Calculated properties

According to r2SCAN, of the electrons alone, at long wavelengths, AsTeI in No. 62 has a birefringence of 1.089 and a refractive index of 3.638.